{"formula": "aqueous [Al(C6H4O2)(H2O)4]⁺", "case": "octahedral, singlet, ligand bound by 2 phenolic O; ligand, in any protonation state: catecholate", "xc": "B3LYP-D4/C-PCM with 12 explicit outer waters", "mean bond length from Al to the ligand's phenolic O [Å]": 1.881, "mean bond length ⟨Al–O_w⟩ [Å]": 1.932, "hydrogen-bond number N_HB (donor: solute, acceptor: outer waters)": 8, "number of hydrogen bonds accepted from outer-sphere water molecules": 4}